Calculated properties

Task: estimate the DFT (LDA) result for the neutral P vacancy (4-fold site) in CsCd₄P₃ in P4/mmm, #123 (32-atom supercell, elemental reference states) (remark: doubtful: it includes the strain energy of another functional's geometry).
Answer: formation energy 1.7 eV

Q: What does DFT-HSE06 give for neutral Sb on the Ti site in Zr₃Ti₃NiSb₂ in P31m, #157 (27-atom supercell, elemental reference states) (remark: doubtful: it includes the strain energy of another functional's geometry)?
A: The formation energy is 0.1 eV.

Q: What does PET-OMat-S (machine-learned potential) give for the neutral Si vacancy in Cs₂ZnSi in Cmcm, #63 (32-atom supercell, elemental reference states)?
A: The formation energy is 1.3 eV.

Q: What does r2SCAN-L give for neutral Mo on the W site in B2 WMo (Mo-rich limit, 32-atom supercell) (remark: doubtful: it includes the strain energy of another functional's geometry)?
A: The formation energy is 0.0 eV.

Q: What does DFT-r2SCAN give for a neutral H interstitial in Rh3Al4 in R-3m (28-atom cell, Rh-rich)?
A: The formation energy is 0.1 eV.

Task: estimate the DFT-HSE06 result for the neutral Zr vacancy in Hf₂ZrIrAu₂Al₃ in Amm2, #38 (36-atom supercell, elemental reference states) (remark: doubtful: it includes the strain energy of another functional's geometry).
Answer: formation energy 4.0 eV

Task: estimate the PET-OMat-S (machine-learned potential) result for a neutral Ge interstitial in SrGeN₂ in P2₁/c, #14 (32-atom supercell, elemental reference states).
Answer: formation energy 3.7 eV

Q: What does PET-OMat-S (machine-learned potential) give for a neutral Kr interstitial in ZrPd12Bi3 in P4/mmm (32-atom cell, from the pure elements)?
A: The formation energy is 5.1 eV.

Q: What does DFT-PBEsol give for neutral Se on the S site in Y₂SSe₂ in Immm, #71 (35-atom supercell, elemental reference states)?
A: The formation energy is 0.4 eV.

Q: What does DFT-PBEsol give for a neutral Ag vacancy (6-fold site) in Sr3Ag8In3 in C2/m (28-atom cell, from the pure elements)?
A: The formation energy is 0.5 eV.

Task: estimate the TM result for neutral Mg on the Ir site (site 2 of 2) in Mg₃Ir₂ZnSi₂ in P3m1, #156 (32-atom supercell, elemental reference states) (remark: doubtful: it includes the strain energy of another functional's geometry).
Answer: formation energy 3.3 eV

Q: What does HSE06+D3(BJ) give for neutral S on the Se site in Ta₂ReS₅Se in Cm, #8 (36-atom supercell, elemental reference states) (remark: doubtful: it includes the strain energy of another functional's geometry)?
A: The formation energy is -0.4 eV.